TiMoAl4 (Imma) was studied in MACE-MPA-0 (machine-learned potential), where its E_form equals -0.31 eV per atom.